Computed values

r²SCAN+rVV10 run on TlBaAsS4 [P21/m] finished: average volume per atom = 27 Å³ per atom
r2SCAN meta-GGA run on GaAl2As3 [No. 9] finished: hole polaron coupling constant α = 0.26, electron polaron coupling constant α = 0.22
PBEsol + SOC run on Heusler AgAuZn2 finished: resistivity temperature coefficient α at 300 K = 0.34 % per K, resistivity ρ at T = 77 K = 1.6 μΩ-cm, 8 nm wire resistivity at 300 K along the best of three axes = 18 μΩ-cm, current-weighted electron mean free path at 300 K = 13 nm, Drude scattering time τ at 300 K = 8.4 fs, electronic part of the thermal conductivity at 300 K derived from the electrical resistivity via the W–F law = 100 W/mK
HSE06 hybrid DFT run on hexaindium heptasulfide [No. 11], In 3d5/2 XPS peak finished: core-electron binding energy (CEBE) measured from the VB top = 441.92 eV